Within r2SCAN+rVV10 on rescaled rev-vdW-DF2 geometries, subsurface H_i in Mo(111) (adsorbate density 9.7 H nm⁻² (5/cell), lowest-energy subsurface position of the weakest-bound atom for depths down to 2.15 Å, remaining adsorbates on the surface) (remark: the same calculation in rev-vdW-DF2 missed its lab check on pure metals) is found to have a ΔE relative to on-surface H of 0.94 eV.